Simulation summary

r2SCAN meta-GGA gives the Sc_Ni defect in dinickel boride [I4/mcm] (1 out of 16) a density of states within about 0.4 eV of the Fermi level of 0.535 states/eV per atom.

MS-B86bl gives the (010) facet of Al2 Hf1 Pd8 [Immm] (film thickness 10.3 Å) a density of states within about 0.2 eV of the Fermi level of 0.324 states/eV per atom.

BEEF-vdW predicts that the neutral Vac_Zr defect in B1 I12 Zr6 [R-3] (supercell size: 38 atoms) has a density of states within about 0.4 eV of the Fermi level of 0.201 states/eV per atom.

HSE06 hybrid DFT predicts that the (110) facet of Al4 Ca1 Pt1 [Cmcm] (film thickness 4.0 Å) (remark: doubtful: it includes the strain energy of another functional's geometry) has a surface energy of 1.31 J/m².